Computed values

formula; system; method; result
third transition state in the aqueous cleavage of the B-O bond of B(OH)2-OSi(OH)3 (a cluster model of borosilicate glass) by HF; "2 further explicit waters, etchant at 1 mol/L, associative path; at this point: B-O breaks"; B3LYP-D4/C-PCM; "d(B–O) for the bond to the leaving group 1.935 Å; imaginary frequency magnitude 207 cm-1"
third transition state in the aqueous cleavage of the B-O bond of BF2-OSi(OH)3 (a cluster model of borosilicate glass) by H2F3⁻; "3 further explicit waters, etchant at 1 mol/L, associative path; at this point: B-F forms and B-O breaks"; B3LYP-D4/C-PCM; "d(B–O) for the bond to the leaving group 2.740 Å; imaginary frequency magnitude 48 cm-1"
transition state in the aqueous cleavage of the B-O bond of [BF3-OSiH3]⁻ (a cluster model of borosilicate glass) by water (helped by H3PO4); "3 further explicit waters, etchant at 1 mol/L, direct path with no adduct; at this point: B-O forms, B-O breaks and H transfer"; B3LYP-D4/C-PCM; "d(B–O) for the bond to the leaving group 2.498 Å; imaginary frequency magnitude 141 cm-1; r(B–O, forming) 2.438 Å; entering group–reaction centre–leaving group angle 169 °"
reactant complex of the gas-phase ligand exchange Cu(hfac)(vtms) + BH3 → CuH(vtms) + BH2OC(CF3)(CHC(CF3)(O)); "singlet; hfac: hexafluoroacetylacetonate, vtms: vinyltrimethylsilane, SiC5H12"; ωB97X-D3(BJ); "B–O distance (bond formed in the reaction) 3.03 Å; Mayer bond order of the B–O bond formed in the reaction 0.00"